First-principles data

the gas-phase silylation Nb(N(CH3)2)5 + Si2H6 → Nb(N(CH3)2)4(SiH3) + SiH3N(CH3)2 / ωB97X-D3(BJ) / distance between the Nb and N atoms of the reacting bond in the first reactant: 2.03 Å / MBO(Nb–N) for the reacting bond in the first reactant: 0.93 / Hirshfeld atomic charge on niobium in reactant 1: 0.85 e / length of the Si-Si bond of the second reactant that undergoes reaction: 2.33 Å / Mayer bond order for the Si-Si bond of the second reactant that undergoes reaction: 0.95 / q_Hirshfeld(Si) at the reaction site in reactant 2: 0.2 e